Simulation summary

Experiment gives ZnS0.5Te0.5 (alloy) a band gap of 2.36 eV. According to r2SCAN+rVV10, STeZn2 (Cm) has a calculated energy gap of 1.63 eV.
At the DFT-HSE06 level, Mo2SeTe3 (P3m1) shows a calculated energy gap of 0.99 eV.